First-principles data

dicalcium stannate (Ca2SnO4) [Cmmm], spin polarization neglected by DFT-r2SCAN -> formation energy -2.65 eV/atom